DFT results

LAK on r2SCAN geometries predicts that an In atom (bonded to 5 O; 3.48 Å from the defect) at an O vacancy holding one H (charge +1; as H on metal; the missing O was bonded to 2 In and 2 Zn; nearest metals Zn at 2.0 Å, Zn at 2.0 Å, In at 2.1 Å, Zn at 3.2 Å and Ga at 3.3 Å) in amorphous InGaZnO4 (cooled at 270 K/ps) (remark: such values missed their lab check, which had only other elements; a learned potential made the glass; includes a lasting rearrangement of the glass) has a ¹¹⁵In NMR quadrupolar coupling parameter C_Q of -190 MHz.